Calculated properties

ordered Ba0.75Sr0.25Mg (P4/mmm), -1.5% uniaxial strain along [001] by hybrid DFT (HSE06) → calculated band gap 0.0 eV